Computed values

DFT-r2SCAN gives rhombohedral intermetallic Hf2Ir3In2 (R-3m) an avg. Im ε_inter for λ from 800 to 2500 nm of 22.
r2SCAN+U predicts that delafossite CuCoO2 (R-3m) has a magnitude of the Co quadrupole coupling constant of 3.14 MHz, a highest pure quadrupole resonance frequency of cobalt of 0.672 MHz, an oxygen electric field gradient (Vzz) of 1.76 ×10²¹ V/m², an EFG asymmetry parameter η at the O site of 0.00, a magnitude of the O quadrupole coupling constant of 1.09 MHz and a highest pure quadrupole resonance frequency of oxygen of 0.328 MHz.
r2SCAN+rVV10 predicts that monoclinic C18H12N2NiS2 (P21/c) has a B0 of 17 GPa.
DFT-r2SCAN gives orthorhombic Zr2BN (Cmcm) a 11 component of the elastic stiffness tensor in Voigt notation of 378 GPa, a 12 component of the elastic stiffness tensor in Voigt notation of 159 GPa, a 13 component of the elastic stiffness tensor in Voigt notation of 108 GPa, a 22 component of the elastic stiffness tensor in Voigt notation of 299 GPa, a 23 component of the elastic stiffness tensor in Voigt notation of 134 GPa and a 33 component of the elastic stiffness tensor in Voigt notation of 421 GPa.
r2SCAN+rVV10 gives monoclinic C12H16Cl2N4Ni (P21/c) a nickel electric field gradient (Vzz) of 6.88 ×10²¹ V/m², an EFG asymmetry parameter η at the Ni site of 0.13, a magnitude of the Ni quadrupole coupling constant of 26.9 MHz, a highest pure quadrupole resonance frequency of nickel of 13.5 MHz, a chlorine electric field gradient (Vzz) of 6.41 ×10²¹ V/m² and an EFG asymmetry parameter η at the Cl site of 0.07.
r2SCAN+rVV10 predicts that orthorhombic PaTl3Po4 (Cmmm) has a V/N of 38 A^3/atom.
DFT-r2SCAN predicts that monoclinic hafnium nickel germanide (Hf2NiGe2) (C2/m) has an absorption cross section per unit volume of a small sphere in water from 400 to 700 nm of 13 μm²/μm³ and an absorption cross section per unit volume of a small sphere in water from 700 to 1350 nm of 5.1 μm²/μm³.
r2SCAN+rVV10 gives orthorhombic MgSb2Se4 (Cmc21) an average Bader volume of Mg of 6.1 Å^3, an average Bader volume of Sb of 24.5 Å^3 and an average Bader volume of Se of 33.3 Å^3.